am-InGaZnO4, In atom (with a share of the trapped electrons; neighbours O at 2.12, 2.15, 2.26 and 2.29 Å; nearest metal Zn at 2.99 Å; 2.86 Å from the defect) at interstitial H (charge -1; as a hydroxyl; nearest metals Zn at 2.6 Å, Zn at 2.7 Å, In at 2.7 Å, In at 2.9 Å and Zn at 3.4 Å) / LAK on r²SCAN geometries (remark: such values missed their lab check, which had only other elements; a learned potential made the glass; it may ionize in a larger cell; metals trap two of the electrons, and in HSE06 such forms are almost never as stable as charge +1) / quadrupole coupling C_Q of ¹¹⁵In 196 MHz / field-gradient asymmetry η 0.58